Calculated properties

r²SCAN with spin–orbit coupling gives electrons in BiAsS3 in Pnma (remark: The undoped crystal's own electrons and holes change the coefficient by 10 μV/K or more up to 10¹⁸ per cm³ at 900 K, and the second set's often at heavier doping and lower temperature too. Those values hang on the gap, and on giving electrons and holes the same relaxation time. r2SCAN usually makes a gap too narrow. HSE06 gives these bands a gap of 1.29 eV) a Seebeck coefficient S at T = 900 K and doping concentration 1e+18 cm⁻³ of -462 μV K⁻¹, a Seebeck coefficient S at T = 900 K and doping concentration 1e+19 cm⁻³ of -410 μV K⁻¹, a Seebeck coefficient S at T = 900 K and doping concentration 1e+20 cm⁻³ of -222 μV K⁻¹ and a Seebeck coefficient S at T = 900 K and doping concentration 1e+21 cm⁻³ of -78 μV K⁻¹.
HSE06 with spin–orbit coupling predicts that hole-type charge carriers in C2H6N4NaO4P in C2/c, #15 (remark: The holes are so heavy that they may hop rather than move in bands, which the calculation assumes) has a Seebeck coefficient S at T = 900 K and doping concentration 1e+18 cm⁻³ of 772 μV K⁻¹, a Seebeck coefficient S at T = 900 K and doping concentration 1e+19 cm⁻³ of 573 μV K⁻¹, a Seebeck coefficient S at T = 900 K and doping concentration 1e+20 cm⁻³ of 374 μV K⁻¹ and a Seebeck coefficient S at T = 900 K and doping concentration 1e+21 cm⁻³ of 170 μV K⁻¹.
r²SCAN with spin–orbit coupling predicts that hole-type charge carriers in CoAuS2 in R-3m, #166 (remark: The undoped crystal's own electrons and holes change the coefficient by 10 μV/K or more up to 10¹⁹ per cm³ at 600 K and up to 10²⁰ at 900 K, and the second set's often at heavier doping and lower temperature too. Those values, of which some even have their sign reversed, hang on the gap, and on giving electrons and holes the same relaxation time. r2SCAN usually makes a gap too narrow. HSE06 gives these bands a gap of 1.19 eV) has a Seebeck coefficient S at T = 900 K and doping concentration 1e+18 cm⁻³ of -163 μV K⁻¹, a Seebeck coefficient S at T = 900 K and doping concentration 1e+19 cm⁻³ of -36 μV K⁻¹, a Seebeck coefficient S at T = 900 K and doping concentration 1e+20 cm⁻³ of 271 μV K⁻¹ and a Seebeck coefficient S at T = 900 K and doping concentration 1e+21 cm⁻³ of 140 μV K⁻¹.
HSE06 with spin–orbit coupling gives hole-type charge carriers in BaSi6N8 in Imm2, #44 a Seebeck coefficient S at T = 900 K and doping concentration 1e+18 cm⁻³ of 786 μV K⁻¹, a Seebeck coefficient S at T = 900 K and doping concentration 1e+19 cm⁻³ of 588 μV K⁻¹, a Seebeck coefficient S at T = 900 K and doping concentration 1e+20 cm⁻³ of 389 μV K⁻¹ and a Seebeck coefficient S at T = 900 K and doping concentration 1e+21 cm⁻³ of 192 μV K⁻¹.
HSE06 with spin–orbit coupling gives n-type carriers in BaSr5Te6 in C2/m, #12 a Seebeck coefficient S at T = 900 K and doping concentration 1e+18 cm⁻³ of -619 μV K⁻¹, a Seebeck coefficient S at T = 900 K and doping concentration 1e+19 cm⁻³ of -421 μV K⁻¹, a Seebeck coefficient S at T = 900 K and doping concentration 1e+20 cm⁻³ of -228 μV K⁻¹ and a Seebeck coefficient S at T = 900 K and doping concentration 1e+21 cm⁻³ of -75 μV K⁻¹.
r²SCAN with spin–orbit coupling predicts that holes in TeO3 in Pnna has a Seebeck coefficient S at T = 900 K and doping concentration 1e+18 cm⁻³ of 803 μV K⁻¹, a Seebeck coefficient S at T = 900 K and doping concentration 1e+19 cm⁻³ of 604 μV K⁻¹, a Seebeck coefficient S at T = 900 K and doping concentration 1e+20 cm⁻³ of 406 μV K⁻¹ and a Seebeck coefficient S at T = 900 K and doping concentration 1e+21 cm⁻³ of 213 μV K⁻¹.
r²SCAN with spin–orbit coupling gives n-type carriers in Ga2Se2S in Cc, #9 a Seebeck coefficient S at T = 900 K and doping concentration 1e+18 cm⁻³ of -464 μV K⁻¹, a Seebeck coefficient S at T = 900 K and doping concentration 1e+19 cm⁻³ of -272 μV K⁻¹ and a Seebeck coefficient S at T = 900 K and doping concentration 1e+20 cm⁻³ of -132 μV K⁻¹.
HSE06 with spin–orbit coupling gives n-type carriers in GaAl3O6 in R-3, #148 a Seebeck coefficient S at T = 900 K and doping concentration 1e+18 cm⁻³ of -512 μV K⁻¹, a Seebeck coefficient S at T = 900 K and doping concentration 1e+19 cm⁻³ of -316 μV K⁻¹ and a Seebeck coefficient S at T = 900 K and doping concentration 1e+20 cm⁻³ of -138 μV K⁻¹.
HSE06 with spin–orbit coupling gives n-type carriers in Ag2TeSe2S in Cc, #9 a Seebeck coefficient S at T = 900 K and doping concentration 1e+18 cm⁻³ of -673 μV K⁻¹, a Seebeck coefficient S at T = 900 K and doping concentration 1e+19 cm⁻³ of -486 μV K⁻¹, a Seebeck coefficient S at T = 900 K and doping concentration 1e+20 cm⁻³ of -293 μV K⁻¹ and a Seebeck coefficient S at T = 900 K and doping concentration 1e+21 cm⁻³ of -121 μV K⁻¹.
r²SCAN with spin–orbit coupling predicts that n-type carriers in Bi4In2S9 in P-3c1, #165 (remark: The undoped crystal's own electrons and holes change the coefficient by 10 μV/K or more up to 10¹⁹ per cm³ at 900 K, and the second set's often at heavier doping and lower temperature too. Those values hang on the gap, and on giving electrons and holes the same relaxation time. r2SCAN usually makes a gap too narrow. HSE06 gives these bands a gap of 0.86 eV) has a Seebeck coefficient S at T = 900 K and doping concentration 1e+18 cm⁻³ of -238 μV K⁻¹, a Seebeck coefficient S at T = 900 K and doping concentration 1e+19 cm⁻³ of -351 μV K⁻¹, a Seebeck coefficient S at T = 900 K and doping concentration 1e+20 cm⁻³ of -194 μV K⁻¹ and a Seebeck coefficient S at T = 900 K and doping concentration 1e+21 cm⁻³ of -75 μV K⁻¹.
HSE06 with spin–orbit coupling gives electrons in Fe2P-type Pt2Ge in P-62m a Seebeck coefficient S at T = 900 K and doping concentration 1e+18 cm⁻³ of 8 μV K⁻¹, a Seebeck coefficient S at T = 900 K and doping concentration 1e+19 cm⁻³ of 8 μV K⁻¹, a Seebeck coefficient S at T = 900 K and doping concentration 1e+20 cm⁻³ of 8 μV K⁻¹ and a Seebeck coefficient S at T = 900 K and doping concentration 1e+21 cm⁻³ of 9 μV K⁻¹.
HSE06 with spin–orbit coupling predicts that n-type carriers in Ba2SeO5 in I4mm, #107 has a Seebeck coefficient S at T = 900 K and doping concentration 1e+18 cm⁻³ of -582 μV K⁻¹, a Seebeck coefficient S at T = 900 K and doping concentration 1e+19 cm⁻³ of -385 μV K⁻¹, a Seebeck coefficient S at T = 900 K and doping concentration 1e+20 cm⁻³ of -198 μV K⁻¹ and a Seebeck coefficient S at T = 900 K and doping concentration 1e+21 cm⁻³ of -65 μV K⁻¹.